Computed values

Calculations on a thin film exposing the (010) face of Sc6Au5Ag (parent-cubic {110} orientation, thickness of about 7 Å, with replacement of the outermost gold by palladium) with r²SCAN yield a work function of 3.4 eV.

With BEEF-vdW, we obtain for Fe4Pt3Pd2 (C2/m) a magnetic moment of 1.5 μB/atom.

With EAM (force field), we obtain for the (110) surface of MgZrPtPd (F-43m) (6.9-Å-thick slab) a surface energy of 1.5 J/m2.

With PBEsol, we obtain for a neutral zinc antisite on the aluminum site (site 2 of 3) in Ba2Ag3ZnAl4 (P-4m2) (supercell of 40 atoms) a density of states within about 0.4 eV of the Fermi level of 0.632 states/eV per atom.